Simulation summary

Formula & Space group & Case & Method & Remark & Result \\
\hline
Li$_{2}$IrIn & F-43m, no. 216 & - & RPBE + Boltzmann transport with electron-phonon scattering & the same calculation in r2SCAN missed its lab check & ρ$_{ph}$(295 K) 8.60 μΩ-cm; λ$_{mfp}$ at 295 K, from ρλ/ρ$_{e}$-ph 14.0 nm \\
VOCl$_{3}$ adsorbed on the α-cristobalite SiO$_{2}$ (101) surface (4.9 single silanols nm⁻²) & - & coverage 0.61 per nm², intact & ωB97M-V//r2SCAN+rVV10 & the same calculation in r2SCAN+rVV10 missed its lab check & adsorption energy E$_{ads}$ (negative = exothermic) -0.49 eV \\
RhAl & Pm-3m & free-standing 0.95 nm diameter [100] nanowire, 16 atoms per repeat, as Al8Rh8 & DFT (r2SCAN) & this method missed its lab check on elements' work functions & work function Φ 4.39 eV \\
reaction TiCpCl3* → TiCl3* + (Cp)* on Si-terminated C54-TiSi2(111) precovered with 8.8 Cl per nm² & - & 1.36 nm² cell & rev-vdW-DF2 & this method missed its lab check on clean surfaces' barriers; the surface itself rearranges; counts from the reactant's rearranged layer; the top may be too high, as its layer is in a higher form than the reactant's; the search may have missed a lower arrangement of the layer; may include a further rebuilding of the surface; a lower path may have been missed; only an estimate, as no saddle converged & E$_{TS}$ − E(gas-phase reactant) 3.22 eV \\
clean Mo(110) & - & reaction Hf(NMe2)4 → Hf(NMe2)3* + NMe2* (Hf(NMe2)4 = tetrakis(dimethylamido)hafnium) at a full inhibitor layer of trimethoxy(propyl)silane (bound by Si(nPr)(OMe)3 → SiC5H13O2* + CH2O* + ½ H2; 2.0 per nm²), 1.54 nm² cell & rev-vdW-DF2//r2SCAN+rVV10 & not checked against measurements; an unconfirmed saddle; the inhibitors move aside, over an unknown barrier & E$_{TS}$ − E(separated reactants) 1.05 eV; ΔE‡ (from the adsorbed state) 1.70 eV; ΔE‡ shift of the TS level by the inhibitor (inhibited − uninhibited, best site on each) 3.79 eV \\
the reaction Rh(acac)3* + H* → Rh(acac)2* + Hacac* on Rh(111) & - & Hacac: acetylacetone (enol), acac: acetylacetonate & harmonic transition-state theory on RPBE//rev-vdW-DF2 & only an estimate, as no saddle converged & 200 °C forward rate constant per site at unit coverages, log10(k/s⁻¹) -2.7; 300 °C forward rate constant per site at unit coverages, log10(k/s⁻¹) 0.3; 400 °C forward rate constant per site at unit coverages, log10(k/s⁻¹) 2.3; lg(k$_{rev}$/s⁻¹) at 300 °C, site-normalised, unit coverages -0.5 \\
Lu-doped wurtzite AlN with Lu on 33.3% of cation sites & - & (0001) film at +3% biaxial strain, one quasi-random Al32Lu16N48 cell & DFT (r2SCAN) & not checked against measurements & ε$_{11}$^S (static, ⊥ c) 9.94; static relative permittivity ε$_{r}$ along c at constant strain 14.17 \\
hydroxylated m-HfO$_{2}$(-111) with terminal and bridging OH coverages of 2.3 and 2.3 nm⁻² & - & C atom (bonded to 3 H and N; one of 6 alike) of intact adsorbed SiH(NMe2)3, coverage 0.76 per nm² & HSE06 ΔSCF on r2SCAN+rVV10 geometries & its lab check passed, but had no case like this & C 1s XPS binding energy referred to the vacuum level of the surface before adsorption and calibrated to a single measured peak 290.54 eV \\